Simulation summary

When PbMnBr2I2 (C2/m) (on the lattice of PbCdBr2I2) is calculated with rVV10, the theoretical band gap is 1.37 eV.
We ran DFT (r2SCAN) on Ga₃AsSb₂ (Cmc2₁, orthorhombic) and found that its lattice constant a is 4.215 Å, its lattice constant b is 21.87 Å, its lattice constant c is 6.951 Å, its density is 5.469 g/cm³ and its mean distance to the nearest neighbour is 2.526 Å.